A surface Ta atom (bonded to 3 N, and to N and F of the adsorbate; 0.3 Å above the adsorbate-free surface's top heavy atom) beside reacted NF3 (split into N (on Ta) and 3 × F (on Ta)) on clean c-TaN(100) with a distorted structure (coverage 0.65 × 10¹⁴ cm⁻²) was studied in PBEsol ΔSCF on r²SCAN+rVV10 geometries (remark: its lab check passed, but had no case like this; the thin slab distorts; the surface is metastable, as it has a lower form; the slab is probably too thin, so it may be 0.4 eV off; its calibration, in a metal, may not carry over; other products may be lower), where its Ta 4f7/2 core-electron binding energy (CEBE) from E_F on a scale anchored to one measured line equals 24.60 eV.
A Ta atom (bonded to 5 Cl, and to O of the surface) of intact adsorbed TaCl5 on hydroxylated α-Al2O3(0001) surface with 15.3 bridging OH groups per nm² (coverage 0.73 × 10¹⁴ cm⁻²) was studied in r²SCAN ΔSCF on r²SCAN+rVV10 geometries (remark: its lab check passed, but had no case like this; its calibration, in a metal, may not carry over; a bond of the surface opens; less sure, as electrons probably drifted into a level that the hole pulls down; less sure for a transition metal in a compound), where its Ta 4f7/2 core-level binding energy (CLBE, from the surface's pre-adsorption vacuum level, aligned to one measured peak) equals 31.35 eV.
Within PBEsol ΔSCF on r²SCAN+rVV10 geometries, a Ta atom (in Cl3Ta; bonded to 3 Cl, and to Si and 2 Ni of the surface) of reacted TaCl5 (split into Cl3Ta (on Ni and Si) and 2 × Cl (on Si)) on bare, unpassivated NiSi(010) (space group No. 62, Pnma setting, b shortest) (coverage 0.89 × 10¹⁴ cm⁻²) (remark: its lab check passed, but had no case like this; the thin slab distorts; the surface is metastable, as it has a lower form; its calibration, in a metal, may not carry over; other products may be lower; less sure for a transition metal in a compound) is found to have a Ta 4f7/2 core-electron binding energy (CEBE) from E_F on a scale anchored to one measured line of 24.08 eV.
Within r²SCAN ΔSCF on r²SCAN+rVV10 geometries, a Ta atom (bonded to 5 Cl, and to Si of the surface) of intact adsorbed TaCl5 on bare Si(100), with buckled dimers (p(2×2)) (coverage 0.85 per nm²) (remark: its lab check passed, but had no case like this; partly dissociated, with a bond stretched by over 18%; its calibration, in a metal, may not carry over; at best metastable, as a reacted form is lower; less sure, as electrons probably drifted into a level that the hole pulls down; less sure for a transition metal in a compound) is found to have a Ta 4f7/2 core-level binding energy (CLBE, from the surface's pre-adsorption vacuum level, aligned to one measured peak) of 30.66 eV.
Within HSE06 ΔSCF on r²SCAN+rVV10 geometries, a Ta atom (bonded to 5 Cl, and to N of the surface) of intact adsorbed TaCl5 on β-Si3N4(0001) surface with 6.0 NH2 and 6.0 NH groups per nm² (coverage 0.67 × 10¹⁴ cm⁻²) (remark: its lab check passed, but had no case like this; its calibration, in a metal, may not carry over; a bond of the surface opens; less sure, as electrons probably drifted into a level that the hole pulls down; less sure for a transition metal in a compound) is found to have a Ta 4f7/2 core-level binding energy (CLBE, from the surface's pre-adsorption vacuum level, aligned to one measured peak) of 29.97 eV.
A Ta atom (bonded to 5 F, and to Cu of the surface) of intact adsorbed TaF5 on clean Cu(111) (coverage 1.14 × 10¹⁴ cm⁻²) was studied in PBEsol ΔSCF on r²SCAN+rVV10 geometries (remark: its lab check passed, but had no case like this; its calibration, in a metal, may not carry over; less sure for a transition metal in a compound), where its Ta 4f7/2 core-electron binding energy (CEBE) from E_F on a scale anchored to one measured line equals 26.33 eV.
Within PBEsol ΔSCF on r²SCAN+rVV10 geometries, a Ta atom (bonded to 5 Cl, and to O of the surface) of intact adsorbed TaCl5 on α-cristobalite SiO2(101) with 4.9 single silanols per nm² (coverage 0.61 per nm²) (remark: its lab check passed, but had no case like this; its calibration, in a metal, may not carry over; less sure for a transition metal in a compound) is found to have a Ta 4f7/2 core-level binding energy (CLBE, from the surface's pre-adsorption vacuum level, aligned to one measured peak) of 32.37 eV.
Within RPBE ΔSCF on r²SCAN+rVV10 geometries, a surface Ta atom (bonded to H and 10 Ta; level with the adsorbate-free surface's top heavy atom; one of 2 alike) beside reacted MeOH (split into CH3O (on Ta) and H (on Ta)) on clean Ta(110) (coverage 0.81 × 10¹⁴ cm⁻²) (remark: other products may be lower) is found to have a Ta 4f7/2 core-electron binding energy (CEBE) from E_F on a scale anchored to one measured line of 22.00 eV and a ΔBE(Ta 4f7/2) vs. the substrate peak of 0.44 eV.
Within RPBE ΔSCF on r²SCAN+rVV10 geometries, a Ta atom (in Cl3Ta; bonded to 3 Cl, and to 4 Si and 3 Co of the surface) of reacted TaCl5 (split into Cl3Ta (on Co and Si), Cl (on Si) and Cl (on Co and Si)) on uncovered (111) face of CoSi2 with a terminal silicon–cobalt–silicon trilayer (coverage 0.91 × 10¹⁴ cm⁻²) (remark: its lab check passed, but had no case like this; its calibration, in a metal, may not carry over; other products may be lower; less sure for a transition metal in a compound) is found to have a Ta 4f7/2 core-electron binding energy (CEBE) from E_F on a scale anchored to one measured line of 23.23 eV.
A Ta atom (in Cl4Ta; bonded to 4 Cl, and to 2 Ru and 2 Al of the surface) of reacted TaCl5 (split into Cl4Ta (on Al and Ru) and Cl (on Al and Ru)) on bare RuAl(110) (coverage 1.00 per nm²) was studied in PBEsol ΔSCF on r²SCAN+rVV10 geometries (remark: its lab check passed, but had no case like this; its calibration, in a metal, may not carry over; other products may be lower; less sure for a transition metal in a compound), where its Ta 4f7/2 core-electron binding energy (CEBE) from E_F on a scale anchored to one measured line equals 24.00 eV.
A surface Ta atom (bonded to 6 C; 2.3 Å below the surface's top heavy atom; one of 13 alike) of bare, unpassivated (100) TaC was studied in PBEsol ΔSCF on r²SCAN+rVV10 geometries (remark: its lab check passed, but had no case like this; its calibration, in a metal, may not carry over), where its Ta 4f7/2 core-electron binding energy (CEBE) from E_F on a scale anchored to one measured line equals 23.30 eV.